First-principles data

We ran PBEsol ΔSCF on r2SCAN+rVV10 geometries on a Si atom (bonded to 2 Cl, and to O of the surface) of intact adsorbed SiCl2 on Si(100)-(2×1), with one OH and one H on each dimer, and every OH on the same side of the row (coverage 0.85 per nm²) (remark: not checked against measurements; the surface is metastable, as it has a lower form; at best metastable, as a reacted form is lower) and found that its Si 2p3/2 CLS relative to Si coordinated to 2 Cl in an isolated SiCl$_{2}$ molecule is -3.00 eV.
When a Si atom (in C4H12NSi; bonded to 2 H and N, and to 3 O of the surface) of the adsorbed product of the step O-H* + SiH2(NEt2)2 → O-SiH2(NEt2)* + HNEt2 on chlorinated α-Al2O3(0001), with 5.1 terminal Cl and 5.1 bridging OH per nm² (coverage 0.73 per nm²) is calculated with HSE06 ΔSCF on r2SCAN+rVV10 geometries (remark: not checked against measurements; the product may have lower forms), the Si 2p3/2 BE shift relative to Si with 2 H and 2 N neighbors in free SiH2(NEt2)2 molecules is 2.53 eV.
When a Si atom (in CH3ClSi; bonded to C and Cl, and to O and Ru of the surface) of reacted SiMeCl3 (split into CH3ClSi (on O and Ru) and 2 × Cl (on Ru)) on O-precovered Ru(0001) (0.25 ML, hcp sites, 2×2) (coverage 0.99 per nm²) is calculated with RPBE ΔSCF on r2SCAN+rVV10 geometries (remark: not checked against measurements; other products may be lower), the core-level Si 2p3/2 binding-energy shift (relative to Si bonded to C and 3 Cl in gaseous SiMeCl3, after adding the adsorbate-free surface's work function) is -3.60 eV.
When a Si atom (in C5H16NSi, which has no bond to the surface; bonded to 3 C and N) of reacted SiMe3(NMe2) (turned into C5H16NSi (with H from the slab, with no bond to the surface)) on GaN(0001) with three OH and one H$_{2}$O per four outermost Ga atoms, one on each (coverage 0.95 per nm²) is calculated with PBEsol ΔSCF on r2SCAN+rVV10 geometries (remark: not checked against measurements; the slab has an unscreened polarization field; the surface is metastable, as it has a lower form; other products may be lower), the Si 2p3/2 core-level shift relative to Si bonded to N and 3 C in gas-phase SiMe3(NMe2) is 1.04 eV.
When a Si atom (in C4H12NSi; bonded to 2 H and N, and to O of the surface) of the adsorbed product of the step O-H* + SiH2(NEt2)2 → O-SiH2(NEt2)* + HNEt2 on hydroxylated anatase TiO2(001), with 4.7 terminal OH per nm² (coverage 0.78 per nm²) is calculated with HSE06 ΔSCF on r2SCAN+rVV10 geometries (remark: not checked against measurements; the real surface's full reconstruction is left out; the product may have lower forms), the Si 2p3/2 BE shift relative to Si with 2 H and 2 N neighbors in free SiH2(NEt2)2 molecules is 0.21 eV.
When a Si atom (in Cl3Si; bonded to 3 Cl, and to Pt of the surface) of reacted SiHCl3 (split into Cl3Si (on Pt) and H (on Pt)) on clean (111) surface of platinum (coverage 0.94 per nm²) is calculated with RPBE ΔSCF on r2SCAN+rVV10 geometries (remark: not checked against measurements; other products may be lower), the ΔBE(Si 2p3/2) vs. Si bonded to H and 3 Cl in SiHCl$_{3}$(g) (adsorbate-free surface work function added) is -2.43 eV.
When a Si atom (bonded to 4 Cl, and to 2 N of the surface) of intact adsorbed SiCl4 on AlN(10-10) fully covered with Al-NH$_{2}$ and N-H groups (one NH$_{2}$ per top Al, one H per top N) (coverage 1.08 per nm²) is calculated with r2SCAN ΔSCF on r2SCAN+rVV10 geometries (remark: not checked against measurements), the Si 2p3/2 CLS relative to Si coordinated to 4 Cl in an isolated SiCl$_{4}$ molecule is -3.50 eV, the initial-state Si 2p3/2 chemical shift referenced to Si bonded to 4 Cl atoms in the free SiCl$_{4}$ molecule is -2.06 eV and the screening contribution to the Si 2p3/2 binding energy shift with respect to Si bound to 4 Cl atoms in gaseous SiCl$_{4}$ is -1.44 eV.
When a Si atom (in C4H12NSi; bonded to N and 2 C, and to 2 Ta of the surface) of reacted SiMe3(NMe2) (split into C4H12NSi (on Ta), CH2 (on Ta) and H (on Ta)) on bare θ-TaN(0001), ending in Ta (coverage 1.12 per nm²) is calculated with r2SCAN ΔSCF on r2SCAN+rVV10 geometries (remark: not checked against measurements; the surface is metastable, as it has a lower form; other products may be lower), the core-level Si 2p3/2 binding-energy shift (relative to Si bonded to N and 3 C in gaseous SiMe3(NMe2), after adding the adsorbate-free surface's work function) is -0.59 eV, the initial-state part of the Si 2p3/2 shift (relative to Si bonded to N and 3 C in gaseous SiMe3(NMe2), after adding the adsorbate-free surface's work function) is 2.14 eV and the final-state (screening) part of the Si 2p3/2 shift (relative to Si bonded to N and 3 C in gaseous SiMe3(NMe2), after adding the adsorbate-free surface's work function) is -2.73 eV.
We ran PBEsol ΔSCF on r2SCAN+rVV10 geometries on a Si atom (bonded to Cl and Si, and to Al of the surface) of intact adsorbed Si2Cl6 on clean (111) surface of aluminum (coverage 0.91 per nm²) (remark: not checked against measurements; partly dissociated, with a bond stretched by over 18%; at best metastable, as a reacted form is lower) and found that its E$_{B}$(Si 2p3/2) + Φ(adsorbate-free surface) − E$_{B}$(Si 2p3/2, Si bonded to 3 Cl and Si in Si$_{2}$Cl$_{6}$ gas) is -3.86 eV.
We ran r2SCAN ΔSCF on r2SCAN+rVV10 geometries on a Si atom (in a molecule with no bond to the surface; bonded to 4 I) of intact adsorbed SiI4 on amorphous SiO2 with 4.1 OH per nm² (coverage 0.69 per nm²) (remark: not checked against measurements; one small patch, and a learned potential made the glass; the surface is metastable, as it has a lower form) and found that its Si 2p3/2 CLS relative to Si coordinated to 4 I in an isolated SiI$_{4}$ molecule is -0.70 eV, its initial-state Si 2p3/2 chemical shift referenced to Si bonded to 4 I atoms in the free SiI$_{4}$ molecule is -0.03 eV and its screening contribution to the Si 2p3/2 binding energy shift with respect to Si bound to 4 I atoms in gaseous SiI$_{4}$ is -0.67 eV.
We ran RPBE ΔSCF on r2SCAN+rVV10 geometries on a Si atom (in SiH; bonded to H, and to 4 Ta of the surface) of the adsorbed product of the step SiH3* → SiH2* + H* (earlier: SiH4 dissociates at its bond to H) on clean (110) surface of tantalum (coverage 0.81 per nm²) (remark: not checked against measurements; the product may have lower forms) and found that its work-function-corrected Si 2p3/2 binding energy shift vs. Si with 4 bonded H neighbours in SiH$_{4}$ vapour (Φ of the adsorbate-free surface added) is -3.58 eV.
We ran r2SCAN ΔSCF on r2SCAN+rVV10 geometries on a Si atom (bonded to 3 C and Cl) of intact adsorbed SiMe3Cl on bare, unpassivated (001) surface of the monoclinic polymorph of HfO$_{2}$ (coverage 0.95 per nm²) (remark: not checked against measurements; the surface is metastable, as it has a lower form; at best metastable, as a reacted form is lower; a bond of the surface opens) and found that its ΔE$_{B}$(Si 2p3/2) relative to Si bound to one Cl and 3 C in gaseous (CH3)3SiCl is 0.59 eV, its initial-state part of the Si 2p3/2 shift relative to Si bonded to 3 C and Cl in gaseous SiMe3Cl is 1.58 eV and its ΔE$_{FS}$(Si 2p3/2) relative to Si bonded to 3 C and Cl in gaseous SiMe3Cl is -0.99 eV.